optPBE-vdW run on Al2InB2N5 [Imm2] finished: wavenumber of the lowest-lying optical phonon at the Brillouin zone centre (negative if imaginary) = 129.2 cm⁻¹